Calculated properties

* a-SiO₂ with a surface OH coverage of 4.1 per nm², tetrakis(dimethylamido)hafnium adsorbed on a full inhibitor layer of butanoic acid (bound by nPrCOOH + OH* → C4H7O2* + H2O; 3.4 per nm²), lateral cell area: 1.45 nm²: optB88-vdW//r2SCAN+rVV10 (remark: not checked against measurements; one patch of a glass that a learned potential made; the slab has a lower form) molecular adsorption energy (negative if bound) -1.18 eV
* Si(110) surface with its remaining dangling bonds terminated by H, reaction SiH2Cl2(g) → SiH2Cl* + Cl* (dissociative adsorption) at two bonded surface atoms (bare Ge and bare Ge), 1.25 nm² slab cell: transition-state theory on r2SCAN+rVV10 (remark: this method missed its lab check on barriers) log10 of the rate of crossing the barrier in s⁻¹ (from the gas at 1 Torr, per free site, 400 °C) 0.5, log10 of the rate of crossing the barrier in s⁻¹ (from the gas at 1 Torr, per free site, 600 °C) 0.7, log10 of the rate of crossing the barrier in s⁻¹ (from the gas at 1 Torr, per free site, 800 °C) 0.8, log10 of the rate of crossing the barrier in s⁻¹ (from the gas at 1 Torr, per free site, 1000 °C) 1.0, log10 of the rate constant of crossing the barrier in s⁻¹ (from the adsorbed state, 400 °C) 8.9, log10 of the rate constant of crossing the barrier in s⁻¹ (from the adsorbed state, 600 °C) 9.5
* gas-phase reaction BCl2(NiPr2) → BCl2(NHiPr) + propene: ωB97M-V//PBE0-D3(BJ) (remark: not checked against measurements) activation enthalpy at 298 K (one step) 311.4 kJ/mol, Gibbs energy of activation at 298 K and 1 bar (one step) 305 kJ/mol, Gibbs energy of activation at 500 K and 1 bar (one step) 301 kJ/mol, Gibbs energy of activation at 700 K and 1 bar (one step) 298 kJ/mol
* stepped silicon (001)-(2×1) surface, nonrebonded SB edge structure, all other surface sites capped by H, reaction Si2H6(g) → SiH3* + SiH3* (dissociative adsorption) at two neighbouring atoms of a step's edge (bare Si and bare Si), 4.73 nm² slab cell: r2SCAN+rVV10 zero-point correction to the adsorption energy before reaction 0.03 eV, zero-point correction to the reaction energy (from the separated reactants to the product) 0.07 eV
* amorphous multicomponent oxide with In, Ga and Zn cations in a mole ratio of 2:1:2, O atom (neighbours Zn at 1.93 Å (which has 5 O), Zn at 1.95 Å (4 O), Zn at 1.97 Å (4 O)), sample 4, generated by quenching, no defect introduced, smeared by 1 eV, energy axis anchored to the peak position measured for ZnO: r2SCAN with half a core hole (remark: not checked against measurements; a learned potential made the glass) peak cross-section of the O K-edge absorption (1st of 2 peaks) 1.35 Mb, peak cross-section of the O K-edge absorption (2nd of 2 peaks) 0.42 Mb
* amorphous HfO2 with 6.7 OH per nm², Cl atom (bonded to Zr) of intact adsorbed ZrCl4, coverage 0.84 per nm²: r2SCAN on r2SCAN+rVV10 geometries (remark: one small patch, and a learned potential made the glass; a bond of the surface opens) Bader charge of Cl (ground state) -0.62 e, Bader charge of Cl (with the core hole, counting its charge) 0.09 e, adsorbate's gain of Bader electrons with the core hole (which overstates the charge transfer) 0.22
* Hf-doped CaTiO₃ perovskite (5 Hf replacing Ti per 8 f.u.), single quasirandom supercell, lattice fixed at its zero-stress parameters, P1 symmetry, a ≤ b ≤ c in pseudocubic notation, single-domain state at 0 K: r2SCAN+rVV10 with PBEsol's Born charges and ε∞ (remark: this method missed its lab check; the cell is polar, so this may be a frozen ferroelectric's response; r2SCAN+rVV10 overestimates undoped CaTiO3's permittivity) lowest principal static permittivity 31.2, middle principal static permittivity 36.8, highest principal static permittivity 41.7
* a-InGaZnO₄, O atom (bonded to 2 In and 1 Zn; 3.52 Å from the defect) at an O vacancy holding one H (charge -1; as H on metal; the missing O was bonded to 1 In, 1 Ga and 1 Zn; nearest metals In at 1.8 Å, Zn at 1.9 Å, Ga at 2.1 Å, In at 2.7 Å and In at 3.5 Å): HSE06 on r2SCAN geometries (remark: such values missed their lab check; a learned potential made the glass; it may ionize in a larger cell; metals trap two of the electrons, and in HSE06 such forms are almost never as stable as charge +1) quadrupole coupling C_Q of ¹⁷O 4.91 MHz